InAlP2 (P-4m2) with 3.12% S substitution for P (6.8×10²⁰ cm⁻³), ordered alloy, periodic array of neutral dopants, at the undoped r2SCAN lattice, no spin-orbit coupling | r²SCAN (remark: not checked against measurements) | band velocity at EF normalised to the undoped value after correction for band folding by the dopant array: 0.98 | spectral weight of the band crossing EF after unfolding: 85 % | fraction of the band's weight on sulfur at the Fermi surface: 3.8 % | Fermi-surface band character from the original atom on the dopant site, before substitution: 1.2 %
first saddle point along the path for aqueous-phase Si–N cleavage by OH⁻ in a SiF3–NHSi(NH2)3 cluster representing silicon nitride, 3 further explicit waters, etchant at 1 mol/L, associative path; at this point: Si-O forms and H transfer | B3LYP-D4/C-PCM | d(Si–N) for the bond to the leaving group: 1.666 Å | imag. freq. (abs. value): 52 1/cm | bond-forming Si–O distance: 2.766 Å | angle between the incoming and leaving groups at the reaction center: 80 deg